DFT (PBEsol) gives VNiTe₄ [P2₁/m] a lattice parameter along the a axis of 6.115 angstrom, a lattice parameter b of 3.580 angstrom, a length of lattice vector c of 13.00 angstrom, a crystallographic density Dx of 7.250 g/cm3, an avg. NN distance rNN of 2.560 angstrom and a ∠(a, c) of the conventional cell of 93.60 degrees.

rigid-ion Morse (force field) gives SnTiO₄ [I4̄m2] an atomic volume of 12.3 Å3/atom.

r2SCAN+D3(BJ) gives a free-standing 2D crystal of TaScS₆ [Pm] (1 layer) (remark: doubtful) an electron work function of 4.38 eV.

TPSS predicts that a (100)-oriented surface of ordered CdSe₀.₈Te₀.₂ [I4̄m2] (8.9 Å film) (remark: doubtful: it includes the strain energy of another functional's geometry) has a specific surface energy of 0.23 J/m2.

PET-OMAD-S+D3(BJ) (machine-learned potential) gives a (010)-oriented surface of zinc germanium nitride (ZnGeN₂) [P2₁/c] (12.7 Å film) a specific surface energy of 1.74 J/m2.

PBE0@PBE predicts that a free-standing 2D crystal of t-barium tetrafluorostannate (1 layer) has a calculated Eg (direct) of 6.382 eV.

DFT (PBEsol) predicts that a (101̄0)-oriented surface of WZ indium phosphide (14.4 Å film) has an E_vac − E_CBM of 4.21 eV. When InP (F-43m) is measured, the electron affinity is 4.4 eV (300 K).

DFT (r2SCAN) gives MgV2O6 [C2/m] a ΔEf of -2.66 eV/atom. As measured, it has a formation enthalpy of -2202 kJ/mol (298 K).

DFT (PBEsol) gives ScYN₂ [P4/mmm] an atomic volume of 12.8 Å3/atom.

LAK predicts that rutile ruthenium dioxide has a mean density of states in a window of roughly ±0.4 eV centred on EF of 0.543 states/eV per atom.

rev-vdW-DF2 predicts that CrCoS₂Br₂ [Pmm2] has a ΔEf of -0.72 eV/atom.

RPBE predicts that the (001) surface of bcc Fe [Im-3m] (8.5 Å film) has a magnetic moment per atom of 2.70 μB per atom.

PET-OMat-S+D3(BJ) (machine-learned potential) gives Ga₅InSe₄S₂ [Cm] a bulk elastic modulus of 31 GPa.

DFT (PBEsol) predicts that a (100)-oriented surface of AlAg₃ [Pmmn] (4.6 Å film) has a specific surface energy of 1.00 J/m2.

DFT (PBE) predicts that a (101)-oriented surface of ordered Sr₀.₅Ba₀.₅H₂ [P4/mmm] (14.1 Å film) has an E_vac − E_CBM of 2.78 eV.

PET-OMAD-S (machine-learned potential) predicts that RhCuAl4 [I422] has a ΔEf of -0.45 eV/atom.